DFT results

Crystal & Symmetry & Case & Functional & Calculated E$_{gap}$ [eV] \\
\hline
ordered Zr$_{0.5}$Ti$_{0.5}$VSi & P4mm, no. 99 & at the lattice parameters of ZrTiTa$_2$Si$_2$ & WC & 0.0 \\
TaGa & Cmmm & - & r2SCAN+rVV10 & 0.0 \\
BaLa3Pd & I4mm & - & HSE & 0.0 \\
MgLaPdSi$_2$ (magnesium lanthanum palladium silicide) & I$\bar{4}$m2, no. 119 & - & HSE12+SOC & 0.0 \\